DFT results

1. wurtzite OZn (space group No. 186): HSE06@PBE computed Eg 2.57 eV; vs expt.: band gap = 3.2 eV (bulk)
2. GeTiO4 (space group P-421m), (100) surface, 6.8 Å film: DFT-LDA (remark: doubtful: it includes the strain energy of another functional's geometry) surface energy γ 1.20 J m-2
3. STe2Zr3 (space group No. 155), neutral tellurium vacancy defect, 24 atoms per supercell: DFT (PBE) computed HOMO-LUMO energy gap ΔEHL 0.000 eV
4. Ag2NiSn (space group P4/nmm), (100) surface, 4.2 Å film: SevenNet-0 (machine-learned potential) surface energy γ 0.94 J m-2
5. Ga3ScAl2N6 (space group P31m), (10-10) surface, 14.6 Å film: DFT (PBE) surface energy γ 1.86 J m-2
6. Ge2Mo, thin film exposing the (001) face, thickness ~12 Å, Al replacing the outermost Ge atoms: r2SCAN meta-GGA WF 3.48 eV
7. GaAl2Sb3, (11-20) film, about 9 Å thick ({110} on the underlying cubic axes), with P for the outermost Sb: HSE06@PBE electron affinity 4.13 eV
8. Ta4NbMoC6 (space group Cm): DFT-LDA heat of formation -0.52 eV atom⁻¹
9. Br2Cl3Li5 (space group No. 166): HSE06 hybrid DFT computed Eg 6.74 eV
10. AuCuLi4Sb2 (space group No. 160), (11-20) facet, d_slab = 11.3 Å: DFT (PBEsol) surface energy γ 0.56 J m-2
11. Mo2S7SeW2 (space group No. 156), neutral sulfur vacancy defect (site 2 of 7), 36-atom supercell, elemental reference states: PET-OMat-S+D3(BJ) (machine-learned potential) defect formation enthalpy ΔHf 3.40 eV
12. Ge3Sn (space group P3m1), (11-20) surface, 8.3 Å film, hydrogen-capped: WC electron affinity 3.32 eV
13. AgAl (space group No. 187), (11-20) facet, d_slab = 8.9 Å: DFT (PBE) ⟨dNN⟩ 2.711 angstrom, height difference between the highest and lowest nuclei in the film 7.183 angstrom, smallest interatomic separation 2.669 angstrom
14. BiSSb3Se3Te2 (space group No. 8): PBE+D3(BJ) average volume per atom 28.5 Å³/atom
15. dhcp Pd (space group P63/mmc): r2SCAN meta-GGA (remark: doubtful) mean density of states in a window of roughly ±0.4 eV centred on EF 1.594 states/eV per atom
16. Se3TaTeW (space group No. 156): optB88-vdW (remark: doubtful) mean density of states in a window of roughly ±0.4 eV centred on EF 0.417 states/eV per atom